Crystal & Space group & Functional & Elastic tensor component C$_{44}$ [GPa] & Isotropic Poisson ratio (VRH) & v$_L$ (polycrystal) [km s⁻¹] & Shear sound speed (polycrystalline) [km s⁻¹] & Debye temperature derived from elastic moduli [K] \\
\hline
TiZn$_2$Al & P4/mmm & PET-OMAD-S (machine-learned potential) & 78.13 & 0.229 & 5.596 & 3.317 & 447.4 \\